First-principles data

Task: estimate the DFT (r2SCAN) result for Mg8SnSi3 (magnesium tin silicide) (No. 221) (remark: doubtful: it includes the strain energy of another functional's geometry).
Answer: formation enthalpy -0.20 eV per atom